At the PBEsol level, the trigonal GaIn2Te2Se (11-20) surface in P3m1, No. 156 (film 4.2 angstroms in thickness) shows a N(E) within ~0.2 eV of EF of 0.277 states/eV per atom. At the LDA level, the (001) surface of Ni2GeSi in P21/m (17.3 Å film) shows a N(E) within ~0.2 eV of EF of 0.366 states/eV per atom. At the PW91 level, the (001) surface of Pd in Fm-3m (9.7 Å film) shows a N(E) within ~0.2 eV of EF of 2.051 states/eV per atom. According to PBE+D3+U, a sheet of CuSn3O4 in Pmm2 (3 layers) has a N(E) within ~0.2 eV of EF of 0.219 states/eV per atom. At the r2SCAN+rVV10 level, the monoclinic ordered Sn0.5Ge0.5 (100) surface in C2/m, No. 12 (film 10.7 angstroms in thickness) (remark: doubtful) shows a N(E) within ~0.2 eV of EF of 0.342 states/eV per atom. According to PBEsol, the tetragonal Ga3NSb2 (100) surface in I-4m2, No. 119 (film 3.9 angstroms in thickness) (remark: doubtful) has a N(E) within ~0.2 eV of EF of 0.101 states/eV per atom. According to PBEsol, the tetragonal ZrTiCN (110) surface in P4/mmm, No. 123 (film 11.2 angstroms in thickness) has a N(E) within ~0.2 eV of EF of 0.357 states/eV per atom. At the PBE level, the monoclinic TiGeSi (001) surface in C2/c, No. 15 (film 4.4 angstroms in thickness) shows a N(E) within ~0.2 eV of EF of 0.754 states/eV per atom. According to PBEsol, the (11-20) surface plane of trigonal tungsten aluminum nitride (WAlN2) in P3m1, No. 156 (film 8.9 angstroms in thickness) has a N(E) within ~0.2 eV of EF of 0.282 states/eV per atom. According to PBE, the rutile WO2 (110) surface in P42/mnm, No. 136 (film 10.5 angstroms in thickness) has a N(E) within ~0.2 eV of EF of 0.358 states/eV per atom. At the LDA level, the (110) surface plane of tetragonal PtAl intermetallic in P4/mmm, No. 123 (film 18.1 angstroms in thickness) shows a N(E) within ~0.2 eV of EF of 0.336 states/eV per atom. At the LDA level, a sheet of WMoVS6 in Cm (1 layer) shows a N(E) within ~0.2 eV of EF of 0.411 states/eV per atom. According to vdW-DF-cx, the (001) surface of rutile VO2 in P42/mnm (5.6 Å film) has a N(E) within ~0.2 eV of EF of 0.472 states/eV per atom, a spin polarization ratio near the Fermi energy of 95.91 % and a maximum atom-resolved spin moment of 1.077 μ_B. According to PW91, Ni2In3 in P-3m1 has a N(E) within ~0.2 eV of EF of 0.322 states/eV per atom. At the WC level, the (10-10) surface plane of hexagonal titanium copper antimonide (TiCuSb) in P63/mmc, No. 194 (film 7.8 angstroms in thickness) shows a N(E) within ~0.2 eV of EF of 0.871 states/eV per atom. According to PW91, the hcp Pt (11-20) surface (film 4.1 angstroms in thickness) has a N(E) within ~0.2 eV of EF of 2.393 states/eV per atom.